{"compound": "Co2PdNi(11-20) surface", "space_group": "P-6m2", "system": "slab thickness = 7.7 Å", "method": "DFT-r2SCAN", "surface formation energy [J/m2]": 1.87}
{"compound": "Pd2Au6Al(100) surface", "space_group": "C2/m", "system": "slab thickness = 14.1 Å", "method": "DFT-HSE06", "remark": "doubtful: it includes the strain energy of another functional's geometry", "surface formation energy [J/m2]": 0.95}
{"compound": "NbW(010) surface", "space_group": "Cmmm", "system": "slab thickness = 11.3 Å", "method": "DFT-r2SCAN", "surface formation energy [J/m2]": 2.82}
{"compound": "Sc2Cu2In(101) surface", "space_group": "P4/mbm", "system": "slab thickness = 12.3 Å", "method": "MACE-MPA-0 (machine-learned potential)", "remark": "doubtful: the cells may differ in a second way, such as a distortion that only some of them made, so their differences needn't come from the stated change", "surface formation energy [J/m2]": 1.27}
{"compound": "Ta4FeCo(100) surface", "space_group": "I422", "system": "slab thickness = 9.0 Å", "method": "DFT-PBEsol", "surface formation energy [J/m2]": 3.22}
{"compound": "HfTa2NbC4(11-20) surface", "space_group": "R3m", "system": "slab thickness = 7.9 Å", "method": "HISS", "remark": "doubtful: it includes the strain energy of another functional's geometry", "surface formation energy [J/m2]": 3.79}
{"compound": "LaYAsSb(11-20) surface", "space_group": "R3m", "system": "slab thickness = 6.5 Å", "method": "DFT-HSE06", "remark": "doubtful: it includes the strain energy of another functional's geometry", "surface formation energy [J/m2]": 1.20}
{"compound": "ordered Ta0.2Nb0.8(001) surface", "space_group": "I4/m", "system": "slab thickness = 8.2 Å", "method": "DFT-HSE06", "remark": "doubtful: it includes the strain energy of another functional's geometry", "surface formation energy [J/m2]": 2.42}
{"compound": "Ti5Co6Ni(001) surface", "space_group": "Immm", "system": "slab thickness = 11.8 Å", "method": "DFT-r2SCAN", "surface formation energy [J/m2]": 2.39}
{"compound": "FeSi2", "space_group": "P4/mmm", "system": "(101) surface, 9.5 Å film", "method": "SG4", "remark": "doubtful: it includes the strain energy of another functional's geometry", "surface formation energy [J/m2]": 1.97}
{"compound": "Ti5Sn", "space_group": "Cmmm", "system": "(100) surface, 8.0 Å film", "method": "DFT-r2SCAN", "surface formation energy [J/m2]": 1.79}
{"compound": "MgPtAs", "space_group": "F-43m", "system": "(110) surface, 6.4 Å film", "method": "PET-OMat-S (machine-learned potential)", "surface formation energy [J/m2]": 0.85}